DFT results

## FePt<sub>2</sub>Ni [P4/mmm]
WC results
D(E) averaged from about 0.2 eV below to about 0.2 eV above E<sub>F</sub>: 1.165 states/eV per atom
average band velocity magnitude at E<sub>F</sub>: 3.314 10⁵ m/s
spin polarization around the Fermi energy: -27.83 %
maximum spin magnetic moment on a single atom: 2.822 Bohr magnetons

## EuS [Fm-3m]
PBE results
remark: doubtful
D(E) averaged from about 0.2 eV below to about 0.2 eV above E<sub>F</sub>: 0.144 states/eV per atom
spin polarization around the Fermi energy: 87.59 %

## TiMoN [I-4m2], +1.6% biaxial strain parallel to (001)
LDA results
D(E) averaged from about 0.2 eV below to about 0.2 eV above E<sub>F</sub>: 0.576 states/eV per atom

## PtNiTe2 [P-3m1], -0.75% uniaxial strain along [1-100]
PBE results
D(E) averaged from about 0.2 eV below to about 0.2 eV above E<sub>F</sub>: 0.644 states/eV per atom
strain energy per atom: 0.193 meV/atom
uniaxial stress (+ tensile, − compressive): -0.438 GPa

## Hg6Sb3As [R-3m], on the lattice of Cd6Sb3As
r²SCAN results
remark: doubtful
D(E) averaged from about 0.2 eV below to about 0.2 eV above E<sub>F</sub>: 0.397 states/eV per atom

## ZrSnS2Se2, sheet, +2.4% biaxial strain in its plane
LDA results
D(E) averaged from about 0.2 eV below to about 0.2 eV above E<sub>F</sub>: 0.202 states/eV per atom

## PtRu3GeSi3 [Pm]
r2SCAN+rVV10 results
D(E) averaged from about 0.2 eV below to about 0.2 eV above E<sub>F</sub>: 0.433 states/eV per atom

## B<sub>2</sub>NAs [P-3m1]
rev-vdW-DF2 results
D(E) averaged from about 0.2 eV below to about 0.2 eV above E<sub>F</sub>: 0.261 states/eV per atom
average band velocity magnitude at E<sub>F</sub>: 8.750 10⁵ m/s